Formula, Symmetry, System, Functional, Remark, Result
reaction Cu(hfac)(vtms)* → Cu(CF3C(O)CC(CF3)O)(vtms)* + H* on Al-terminated θ-CuAl2(001) precovered with 1.6 hfac per nm², -, "1.83 nm² cell, hfac: hexafluoroacetylacetonate, vtms: vinyltrimethylsilane, SiC5H12", rev-vdW-DF2, "this method missed its lab check on clean surfaces' barriers; the surface itself rearranges; the layer rearranges into a higher form than its reference, and a lower one may exist", reaction barrier measured from the adsorbed reactant 2.37 eV; TS energy vs. gas-phase reactant -0.14 eV
zinc-blende InP, F-43m, "B on P's site, neutral, 2 unpaired electrons, 1e20 defects/cm³, 300 K, relaxation-time approximation", PBEsol (partly with r2SCAN force constants) + T-matrix and Boltzmann transport, "the same calculation in r2SCAN missed its lab check; leaves out scattering by the defect's spin or reorientation; rough, as its electronic state depends on the k-points; sensitive to a small gap between the defect's levels", phonon frequency at 50% cumulative lattice thermal conductivity 1.1 THz; phonon mean free path ℓ at which the normalised accumulated κ is 50% 480 nm
monoclinic hafnia, #14, "carbon substituting for oxygen neighboring tungsten substituting for hafnium (C_O–W_Hf), charge -2, spin 1, on the O site with 4 Hf at a mean 2.20 Å, about C1 symmetry, nucleus: Hf with 6 O at 2.08 to 2.27 Å and 1 C at 2.16 Å, 3.26 Å from the atom with the most spin", HSE06, hardly checked against measurements for such a metal; the isotropic part lacks core polarization, principal component of A(¹⁷⁷Hf) with the smallest absolute value 21.1 MHz; intermediate-magnitude principal value of the ¹⁷⁷Hf hyperfine tensor 22.7 MHz; principal component of A(¹⁷⁷Hf) with the largest absolute value 22.9 MHz
gas-phase ligand-exchange reaction PtF6 + In(CH3)3 → Pt(CH3)F5 + In(CH3)2F, -, -, ωB97M-V//ωB97X-D3(BJ), "not checked against measurements; a species has a lower, rearranged form; strong spin-orbit coupling is left out; a species is a high-lying triplet, not what would really form", ΔH_rxn at 298 K -232.6 kJ mol⁻¹; ΔGr at 1 bar and 100 °C -244.4 kJ mol⁻¹; ΔGr at 1 bar and 200 °C -247.5 kJ mol⁻¹; ΔGr at 1 bar and 300 °C -250.5 kJ mol⁻¹; ΔGr at 1 bar and 400 °C -253.6 kJ mol⁻¹
decomposition of surface-bound CH2CHCH to surface-bound CH2CCH and hydrogen adatom on Rh(100), -, -, rev-vdW-DF2, -, "stretched C-H bond length in the TS geometry (bond breaking) 1.56 Å; ν_imag of the transition state (magnitude, slab frozen) 753 cm^-1; net atomic Bader charges summed over the adsorbate in the transition state -0.31 e; ZPVE correction to the forward barrier height -0.12 eV"
bare Al(111), -, "surface Al atom (bonded to 7 Al, and to C of the adsorbate; 0.3 Å above the adsorbate-free surface's top heavy atom) beside the adsorbed product of the step RuCp2 → Ru(C5H5)* + C5H5*, coverage 0.91 per nm²", r2SCAN ΔSCF on r2SCAN+rVV10 geometries, "its lab check passed, but had no case like this; the product may have lower forms", BE(Al 2p3/2) relative to the Fermi edge with single-line experimental calibration 72.98 eV; Al 2p3/2 binding energy shift relative to the substrate peak 0.33 eV; initial-state Al 2p3/2 chemical shift referenced to the substrate signal 0.37 eV; ΔBE_final(Al 2p3/2) vs. substrate peak -0.04 eV
quartz (silicon dioxide), #154, "sulfur substituting for oxygen neighboring tin substituting for silicon (S_O–Sn_Si), net spin 0 μB at charge 0 and 1 μB at charge -1", HISS, such values missed their lab check, "relaxation energy in charge state 0, from the equilibrium geometry of charge state -1 1.97 eV; relaxation energy in charge state -1, from the equilibrium geometry of charge state 0 1.93 eV"
near-interface Ge vacancy in SiO2/Si0.75Ge0.25(110) (Si0.75Ge0.25 pseudomorphic to Si), -, "2.9 Å into the Si0.75Ge0.25 from interface 1, at a site bonded to 1 Ge + 3 Si", HSE06, one site in one model; the defect moves or rebonds away from this site, "spin-only total magnetic moment of the supercell, charge state -3 1 μB; smallest Si-Ge spacing across the vacancy for defect charge -3 2.46 Å; Hirshfeld spin moment of the Ge atom carrying the most spin, charge state -3 0.19 μB"
tetragonal ZrSiO4 (zirconium orthosilicate), #141, "yttrium substituting for zirconium neighboring a vacancy on the oxygen sublattice (Y_Zr–V_O), charge 0, spin 1/2, about Cs symmetry, nucleus: O with 1 Si at 1.63 Å and 2 Zr at 2.13 to 2.32 Å, 3.31 Å from the atom with the most spin, mean of 2 alike", r2SCAN on HSE06 geometries, this charge is never the stable one; in a test radical the isotropic part was over 25% off the all-electron value, ¹⁷O isotropic hyperfine coupling constant -4.22 MHz; ¹⁷O anisotropic HFCC A_aniso (A∥ = A_iso + 2A_aniso) -1.85 MHz
bixbyite In2O3, Ia-3, "Zr on In's site next to interstitial O, charge 0, spin 1/2, on the In site with 6 O at a mean 2.19 Å, about C1 symmetry, nucleus: In with 6 O at 2.10 to 2.23 Å, 2.1 Å from the atom with the most spin", PBEsol on HSE06 geometries, this charge is never the stable one, quadrupolar coupling constant CQ of ¹¹⁵In 183 MHz; spin density integrated over the atom's Voronoi cell -0.003 electrons
gas-phase dissociation Cu(nacnac)(CNMe)⁺ → Cu(CNMe)⁺ + nacnac, -, "CNMe: methyl isocyanide, nacnac: N,N'-dimethyl-2,4-pentanediiminato", ωB97M-V//ωB97X-D3(BJ), not checked against measurements, fragmentation energy at 0 K 3.53 eV
short-circuited TiN(111)/Hf0.5Zr0.5O2(001)/TiN(111) capacitor with a polar Pca2_1 film and Ti-terminated electrodes, -, "8 cation planes thick, ordered alloy, rock-salt TiN strained to fit the film, abrupt single-domain model, polarization counted from cubic fluorite, with Pt in place of the metal of the electrode's first plane at its top interface, at the bottom electrode", LDA on r2SCAN+rVV10 geometries, the same calculation in r2SCAN+rVV10 missed its lab check; an electrode reconstructed; includes any change in the interface's bonding, n-type Schottky barrier for P away from the electrode relative to P toward it 0.49 eV
wurtzite aluminum nitride, -, "sulfur substituting for nitrogen neighboring silicon substituting for aluminum (S_N–Si_Al), charge +1, spin 1/2, about Cs symmetry, nucleus: Al with 4 N at 1.89 to 1.93 Å, 3.28 Å from the atom with the most spin", HSE06, "the sign means little, as η is near 1", ²⁷Al nuclear quadrupole coupling constant (NQCC) -1.92 MHz; η_EFG 0.98
the gas-phase dissociative ionization e⁻ + MoCl(NMe2) → MoCl + NMe2⁺ (rearranged) + 2 e⁻, -, -, PBE0-D3(BJ)//ωB97X-D3(BJ), not checked against measurements, "Eth (thermochemical, 0 K) 8.81 eV"
α-aluminum oxide, #167, "gallium substituting for aluminum neighboring lanthanum substituting for aluminum (Ga_Al–La_Al), charge -1, spin 1/2, about C1 symmetry, nucleus: O with 3 Al at 1.84 to 1.97 Å, 2.28 Å from the atom with the most spin", HSE06, this charge is never the stable one, atomic p spin population ρp (PAW sphere) 0.022 electrons
P substituting for the Ge atom at a dangling-bond site (three Ge back bonds) near the GeO2/Ge(001) interface, -, 1.4 Å into the Ge from interface 2, r²SCAN, one site in one model; shallow levels aren't counted, stable defect charge state q from VBM to CBM of Ge 0.00 e